Simulation summary

When diamond (space group Fd-3m) doped with 1.56 at.% substitutional aluminum on carbon sites (2.8×10²¹ atoms/cm³) (periodic charge-neutral doping, pristine r2SCAN lattice constants, SOC not included) is calculated with r2SCAN (remark: not checked against measurements; its carriers are neither clearly free nor bound; the valence band edge is ill-defined), the theoretical centre of gravity of the majority-spin impurity band in the band gap above the top of the valence band is 0.15 eV, the theoretical lower edge of the spin-up (majority) impurity band in the bandgap relative to EV is -0.10 eV, the theoretical majority-spin in-gap impurity band maximum above the valence band edge is 0.56 eV, the fractional occupation of the majority-spin impurity band in the band gap is 81 %, the percentage aluminum character of the dopant-induced in-gap band in the majority spin channel is 13 % and the contribution of the atoms neighboring Al to the majority-spin in-gap impurity band is 33 %.
We ran HSE06 on r²SCAN geometries on an In atom (bonded to 5 O; 3.91 Å from the defect) at an O vacancy (charge +2; the missing O was bonded to 2 In and 2 Ga; nearest metals Ga at 2.3 Å, In at 2.4 Å, Ga at 2.4 Å, In at 2.4 Å and Ga at 3.3 Å) in non-crystalline In-Ga oxide of metal composition In:Ga = 1:2 (remark: such values missed their lab check, which had only other elements; a learned potential made the glass) and found that its nuclear quadrupole interaction constant C_Q(¹¹⁵In) is -247 MHz.